First-principles data

Formula & System & Method & Remark & Common logarithm of an upper bound on the high-pressure-limit rate constant in s⁻¹ at 200 °C & Common logarithm of an upper bound on the high-pressure-limit rate constant in s⁻¹ at 300 °C & Common logarithm of an upper bound on the high-pressure-limit rate constant in s⁻¹ at 400 °C \\
\hline
gas-phase reaction GaF3(py) → GaF3 + pyridine & py: pyridine & a collision-limit estimate on ωB97M(2)//PBE0-D3(BJ) & not checked against measurements & -0.8 & 2.4 & 4.7 \\
gas-phase reaction InPh3 → InPh2 + Ph & - & a collision-limit estimate on r2SCAN-D4//PBE0-D3(BJ) & not checked against measurements & -10.5 & -5.1 & -1.3 \\
gas-phase reaction SiH → Si + H & - & a collision-limit estimate on CCSD(T)//PBE0-D3(BJ) & not checked against measurements & -17.7 & -12.0 & -8.0 \\
gas-phase reaction [ZnI2]2 → 2 ZnI2 & - & a collision-limit estimate on CCSD(T)//PBE0-D3(BJ) & not checked against measurements & 7.9 & 9.4 & 10.5 \\
the gas-phase reaction WF(OH)5 → WF(OH)4 + OH & - & a collision-limit estimate on ωB97M-V//PBE0-D3(BJ) & not checked against measurements & -18.1 & -11.9 & -7.6 \\
gas-phase reaction GeCl3(NEtMe) → GeCl2(NEtMe) + Cl & - & a collision-limit estimate on ωB97M-V//PBE0-D3(BJ) & not checked against measurements & -23.4 & -16.3 & -11.3 \\
gas-phase reaction SiCl(NMe2)3 → SiCl(NMe2)2 + NMe2 & - & a collision-limit estimate on CCSD(T)//PBE0-D3(BJ) & not checked against measurements & -25.6 & -17.6 & -12.0 \\
gas-phase reaction Fe(nacnac)3 → Fe(nacnac)2 + nacnac & nacnac: N,N'-dimethyl-2,4-pentanediiminato & a collision-limit estimate on ωB97M(2)//PBE0-D3(BJ) & not checked against measurements; the functionals disagree widely; far from the other functionals; a ground state's spin is unsure & -1.4 & 3.2 & 6.3 \\
gas-phase reaction ZnMe(GeH3) → ZnMe + GeH3 & - & a collision-limit estimate on PBE0-D3(BJ) & not checked against measurements & -12.8 & -7.6 & -3.8 \\
gas-phase reaction Re(CF3)(CO)5 → Re(CF3)(CO)4 + CO & - & a collision-limit estimate on PBE0-D3(BJ) & not checked against measurements & -2.1 & 1.3 & 3.7 \\
gas-phase reaction PEt → P + Et & - & a collision-limit estimate on r2SCAN-D4//PBE0-D3(BJ) & not checked against measurements & -10.6 & -5.8 & -2.5 \\
gas-phase reaction Si(NH2)(OMe)3 → Si(OMe)3 + NH2 & - & a collision-limit estimate on ωB97M-V//PBE0-D3(BJ) & not checked against measurements & -35.7 & -26.3 & -19.8 \\
gas-phase reaction AlF3(thf) → AlF3 + THF & thf: tetrahydrofuran & a collision-limit estimate on ωB97M-V//PBE0-D3(BJ) & not checked against measurements & -0.1 & 3.0 & 5.1 \\
gas-phase reaction PH2Et → PH2 + Et & - & a collision-limit estimate on ωB97M-V//PBE0-D3(BJ) & not checked against measurements & -13.2 & -7.6 & -3.6 \\
gas-phase reaction ZrF(OMe)3 → ZrF(OMe)2 + OMe & - & a collision-limit estimate on PBE0-D3(BJ) & not checked against measurements & -30.1 & -21.3 & -15.1 \\
gas-phase reaction ZnMe(tBu) → ZnMe + tBu & - & a collision-limit estimate on ωB97M-V//PBE0-D3(BJ) & not checked against measurements & -8.2 & -3.4 & 0.0 \\